Compound	System	Method	Remark	Sn–Se separation, Sn with coordination 5 [angstrom]	d_min(Sn–Te) for Sn with CN = 5 [angstrom]	max d(Sn-Te) for CN(Sn) = 5 [angstrom]	d_min(Ge–Se) for Ge with CN = 5 [angstrom]	max d(Ge-Se) for CN(Ge) = 5 [angstrom]	Ge–Te separation, Ge with coordination 5 [angstrom]
monolayer SnGeSeTe adopting the SnS structure, with Ge and Se located above Sn and Te	geometry optimization started from a polar phase	r2SCAN+rVV10	not checked against measurements; another form is lower than the polar one	2.69	2.95	3.38	2.65	3.74	2.73